Simulation summary

crystal  space group  theory  remark  result
Fe1 Hf1 Mn1 P2  F222, No. 22  AM05  -  density of states within about 0.4 eV of the Fermi energy 0.608 states/eV per atom
ordered AgIn0.5Ga0.5  P4/mmm, No. 123  r2SCAN  doubtful  average electron speed at the Fermi level 11.64 10⁵ m/s